| formula | space group | theory | volume [Å³/atom] |
|---|---|---|---|
| BiO4Y | C2/c | r²SCAN | 13.2 |